Simulation summary

With HSE06+D3, we obtain for a 2D form of TeP2O6F2 (space group P-3, No. 147) (1 layer) a calculated direct band gap of 5.362 eV.

Measurements on As2O3 (monoclinic, P21/c) find a band gap of 4.0 eV. With HSE06+D3, we obtain for As2O3 (space group C2, No. 5) a calculated direct band gap of 5.170 eV.